## Ba2SrTi3O9 (space group P4mm), -0.8% biaxial strain in the (001) plane
revPBE results
hole mass (harmonic mean over directions): 1.415 m_e
energy relative to the unstrained cell: 1.140 meV/atom
mean in-plane stress, positive in tension: -1.770 GPa

## orthorhombic Mo3Te8W (space group Pmm2)
rev-vdW-DF2 results
remark: doubtful
hole mass (harmonic mean over directions): 1.512 m_e

## GaAl2BN4 (space group Pm)
r²SCAN results
hole mass (harmonic mean over directions): 0.678 m_e

## trigonal MoS3SeW (space group P3m1), +1.2% biaxial strain in the (0001) plane
r2SCAN+D3(BJ) results
hole mass (harmonic mean over directions): 0.683 m_e
energy relative to the unstrained cell: 4.387 meV/atom
mean in-plane stress, positive in tension: 3.257 GPa

## tetragonal Cs2I3Rb (space group I4/mmm)
PBE results
hole mass (harmonic mean over directions): 1.408 m_e
shear modulus (Hill average): 4.27 GPa
Young's modulus (Hill average): 10.91 GPa
elastic constant C11: 13.19 GPa
elastic constant C12: 8.43 GPa

## anatase hafnium oxide, +1% biaxial strain in the (001) plane
PBEsol results
remark: doubtful
hole mass (harmonic mean over directions): 1.645 m_e

## orthorhombic AlBN2 (space group Amm2), at 1 GPa
optB88-vdW results
hole mass (harmonic mean over directions): 1.162 m_e

## ScSn2TaO6 (space group Pmm2)
PBEsol results
hole mass (harmonic mean over directions): 0.522 m_e

## cubic double perovskite cesium silver indium bromide
r2SCAN+D3(BJ)+SOC results
remark: doubtful
hole mass (harmonic mean over directions): 0.514 m_e

## orthorhombic AlAs2B (space group Amm2)
rVV10 results
hole mass (harmonic mean over directions): 0.714 m_e

## MgZn5O6 (space group P3m1)
PBE results
hole mass (harmonic mean over directions): 0.676 m_e

## orthorhombic O6Si2Ti (space group C222), -2.25% biaxial strain in the (100) plane, other dimensions held
RPBE+U results
hole mass (harmonic mean over directions): 2.117 m_e